Within OFR2, HfCuSn (P63mc, hexagonal) (remark: doubtful: the k-mesh, or the interpolation on it, may be too coarse) is found to have a density of states within about 0.2 eV of the Fermi level of 0.377 states/eV per atom.
Cd3PCl3 (Pm, monoclinic) (at the lattice parameters of Cd3AsCl3) was studied in DFT-r2SCAN, where its calculated band gap equals 1.68 eV. In experiments on unstrained Cd3PCl3 (phase not stated), the optical gap is 2.7 eV (UV-visible absorption).
Mg3Pt2Sn2 (R-3m) was studied in DFT-r2SCAN, where its formation energy equals -0.59 eV per atom.
ScNiBi2 (P4/nmm, tetragonal) (2 GPa) was studied in PET-OMat-S (machine-learned potential), where its volume equals 21.9 Å³ per atom.